NbWMoS$_{6}$ (space group Cm) by r2SCAN+D3(BJ) → W–neighbour distance averaged over the 6 closest atoms 2.405 Å, Nb–neighbour distance averaged over the 6 closest atoms 2.452 Å
Sn2W2S3Se5 (space group Pm) by rVV10 → W–neighbour distance averaged over the 6 closest atoms 2.581 Å
SiWO$_{5}$ (space group C2/c) by DFT-HSE06 → W–neighbour distance averaged over the 6 closest atoms 1.893 Å